First-principles data

a-HfO₂ with 6.7 OH per nm², modified by swapping OH for Cl at 1.7 per nm², recoil ejection of HfCl from the surface, HfCl (bridging ligands included) given a 13.71 eV kick normal to and out of the surface, 6 Hf-O and 1 Cl-Hf bonds to the surface, Hf lying 3.57 Å below the top atom, 1.19 nm² lateral cell, 0 K, one MD run, desorbing fragment = kicked atoms with retained ligands, minus any fragments that broke loose by r2SCAN molecular dynamics (remark: may be off, as the trajectory didn't conserve energy well; a learned potential made the glass) => rise of the departing fragment (at 190.18 fs) 3.51 Å, rise of the departing fragment (at 238.18 fs) 4.01 Å, rise of the departing fragment (at 293.65 fs) 4.51 Å, rise of the departing fragment (at 350.63 fs) 5.00 Å, rise of the departing fragment (at 409.58 fs) 5.51 Å